| crystal | space group | system | method | remark | result |
|---|---|---|---|---|---|
| olivine-type Ca2SnS4 | - | holes | r2SCAN + spin-orbit coupling | - | S at carrier concentration 1e+18 cm⁻³ and T = 300 K 555 μV K⁻¹; S at carrier concentration 1e+19 cm⁻³ and T = 300 K 361 μV K⁻¹; S at carrier concentration 1e+20 cm⁻³ and T = 300 K 192 μV K⁻¹; S at carrier concentration 1e+21 cm⁻³ and T = 300 K 68 μV K⁻¹ |
| Na5GaGe2 | P21/m | - | r2SCAN + spin-orbit coupling | The undoped crystal's own electrons and holes change the coefficient by 10 μV/K or more up to 10¹⁹ per cm³ at 600 K and up to 10²⁰ at 900 K, and the second set's often at heavier doping and lower temperature too. Those values, of which some even have their sign reversed, hang on the gap, and on giving electrons and holes the same relaxation time. r2SCAN usually makes a gap too narrow. HSE06 gives these bands a gap of 0.38 eV | equilibrium electron-hole pair density of the undoped crystal at 300 K 3.5e+15 cm^-3; equilibrium electron-hole pair density of the undoped crystal at 600 K 7.2e+17 cm^-3; equilibrium electron-hole pair density of the undoped crystal at 900 K 7.6e+18 cm^-3 |
| Si2BP | I-42d | holes | HSE06 + spin-orbit coupling | - | S at carrier concentration 1e+18 cm⁻³ and T = 600 K 599 μV K⁻¹; S at carrier concentration 1e+19 cm⁻³ and T = 600 K 402 μV K⁻¹; S at carrier concentration 1e+20 cm⁻³ and T = 600 K 218 μV K⁻¹; S at carrier concentration 1e+21 cm⁻³ and T = 600 K 82 μV K⁻¹ |
| Cd4SeS3 | Pmn21 | - | r2SCAN+rVV10 | - | convex hull distance ΔE_hull 2 meV/atom; cohesion energy 2.93 eV/atom; density 5.02 g/cm³ |